Simulation summary

Formula & System & Method & Remark & Surface reaction barrier from the adsorbed reactant, E_act [eV] & Relative energy of the transition state (zero = separated reactants) [eV] & E_a,rev [eV] & Overall energy barrier (largest rise from any state to a later one) [eV] \\
\hline
α-cristobalite SiO2(101) with 4.9 single silanols per nm² & reaction O-Mo(NtBu)2(NMe2)* + H2O → O-Mo(NtBu)(NHtBu)(NMe2)(OH)* (addition across a double bond; following O-H* + Mo(NtBu)2(NMe2)2 → O-Mo(NtBu)2(NMe2)* + HNMe2; the grafted Mo is bonded to one O of the surface), 1.63 nm² cell & r²SCAN+rVV10 & not checked against measurements & 0.91 & 0.68 & 0.77 & 0.91 \\